According to DFT-HSE06, the (11-20) surface of La2Rh intermetallic (space group R-3m) (t_film = 6.4 Å) has a theoretical bandgap of 0.00 eV. At the SevenNet-l3i5+D3(BJ) (machine-learned potential) level, SnGeSb4Te8 (space group Pm) shows a formation energy per atom of -0.16 eV per atom. According to OFR2, Ta2Pt intermetallic (space group I4/mmm) has a DOS within ~0.2 eV of EF of 0.970 states/eV per atom and a mean Fermi velocity ⟨vF⟩ of 3.881 10⁵ m/s. At the DFT-HSE06 level, a neutral Rh interstitial in La6RhSn2 intermetallic (space group P31m) (cell size N_atoms = 27) shows a DOS within ~0.4 eV of EF of 0.779 states/eV per atom. At the WC level, the (101) surface of Sc2HfRu3 intermetallic (space group P4/mmm) (t_film = 12.1 Å) shows a work function of 3.61 eV. According to DFT-PBEsol, the (10-10) surface of FeCo5 (space group P-3m1) (10.2 Å film) (remark: doubtful: the cells may differ in a second way, such as a distortion that only some of them made, so their differences needn't come from the stated change) has a work function of 4.78 eV. According to MS1, Pb substituting for V in corundum-type V2O3 (space group R-3c) (1 in 16) (remark: doubtful: it includes the strain energy of another functional's geometry) has a ΔE_sub of 5.51 eV. At the DFT-r2SCAN level, ordered CdS0.5Te0.5 (100) (space group Pmn21) (t_film = 13.1 Å) shows a VBM depth below vacuum of 5.85 eV. According to DFT-PBEsol, a neutral vacant Cd site in Zn3CdS3Se (space group P3m1) (cell size N_atoms = 32) (remark: doubtful: the moment doesn't fit the electron count, so bands are partly filled on this k-mesh) has a theoretical largest energy gap near the Fermi level of 1.506 eV and a theoretical electronic gap between occupied and empty levels of 0.000 eV. At the DFT-r2SCAN level, the (100) surface of LaNi2Si2 (lanthanum nickel silicide) (space group P4/nmm) (t_film = 8.1 Å) shows a work function of 3.79 eV. According to r2SCAN+rVV10, the (001) surface of CoCu2Al4 (space group C2/m) (8.0 Å film) has a work function of 4.09 eV. At the DFT-r2SCAN level, Cd at the Ti position in α2-trititanium aluminide (1 in every 18 substituted) shows a ΔE_sub of 0.81 eV. According to DFT-HSE06, the (11-20) surface of In5Te2Se2S (space group R3m) (6.2 Å film) has a theoretical bandgap of 0.00 eV. At the DFT-r2SCAN level, S at the N position (site 1 of 5) in Cr3Hf4C2N5 (space group R3m) (20% S doping) shows an a of 3.179 angstrom, a unit-cell parameter c of 55.18 angstrom, an average distance from the dopant site to its 6 nearest neighbors of 2.559 angstrom and a ΔV/V (per-atom volumes) of 6.998 %. At the SOGGA11 level, neutral C at an interstitial site in PuPb2 intermetallic (space group I41/amd) (cell size N_atoms = 24) shows a DOS within ~0.4 eV of EF of 2.203 states/eV per atom, a spin polarization ratio near the Fermi energy of 75.08 %, a total spin moment per cell of 42.33 μ_B and a highest spin moment of any atom of 5.291 μ_B. According to DFT-PBEsol, In at the Hg position in HgSe (mercury selenide) (space group P42/mnm) (1 in every 16 substituted) (remark: doubtful) has a ΔE_sub of -0.24 eV. According to HISS, TaTiWMo5 intermetallic (space group P42/mmc) (remark: doubtful: it includes the strain energy of another functional's geometry) has an excess enthalpy over a mechanical mixture of P42/mmc TaW2Mo5 and P42/mmc TaTi2Mo5 of -39.91 meV atom⁻¹. According to DFT-PBEsol, the (10-10) surface of Y2Fe3Al intermetallic (space group P63/mmc) (t_film = 4.5 Å) has a surface energy per unit area of 1.36 J/m^2. At the DFT-HSE06 level, CdHg2Te3 (cadmium mercury telluride) (space group Pmm2) shows a theoretical largest energy gap near the Fermi level of 0.417 eV and a theoretical electronic gap between occupied and empty levels of 0.417 eV. According to DFT-r2SCAN, Ge at the Si position in HgCu2SiS3Te (space group Cm) (1 in every 4 substituted) has a theoretical largest energy gap near the Fermi level of 0.467 eV and a theoretical electronic gap between occupied and empty levels of 0.467 eV. At the DFT-HSE06 level, Sc3Sb2Te (space group C2/m) (remark: doubtful: it includes the strain energy of another functional's geometry) shows a formation energy per atom of -1.22 eV per atom. According to HSE06+D3, GaIn7Se5S3 (space group P3m1) has a theoretical largest energy gap near the Fermi level of 1.202 eV and a theoretical electronic gap between occupied and empty levels of 1.202 eV. At the r2SCAN+SOC level, the (11-20) surface of Li2BaSrBi2 intermetallic (space group P-3m1) (t_film = 7.4 Å) (remark: doubtful: it includes the strain energy of another functional's geometry) shows a surface energy per unit area of 0.63 J/m^2. At the DFT-r2SCAN level, In at the Ge position in SrBaGeSe4 (space group P21/m) (1 in every 4 substituted) shows an a of 7.245 angstrom, a b of 6.886 angstrom, a unit-cell parameter c of 8.946 angstrom, an average distance from the dopant site to its 4 nearest neighbors of 2.557 angstrom and a ΔV/V (per-atom volumes) of 0.232 %.